{"formula": "TiPt2Zn2", "sg": "C2/m", "xc": "BEEF-vdW", "remark": "doubtful: it includes the strain energy of another functional's geometry", "E_form [eV per atom]": -0.57}
{"formula": "Ba2GaSn6", "sg": "Fm-3m", "xc": "r²SCAN+SOC", "remark": "doubtful: it includes the strain energy of another functional's geometry", "E_form [eV per atom]": -0.35}